First-principles data

rev-vdW-DF2 predicts that monatomic chlorine adsorbed on the Si-terminated (112) facet of tetragonal-phase WSi₂ after adsorption of 4.8 iodine atoms per square nanometer (supercell area of 1.24 nm²) (remark: the surface itself rearranges; the layer rearranges into a higher form than its reference, and a lower one may exist) has a shortest bond from adsorbate Cl to surface Si of 2.09 Å.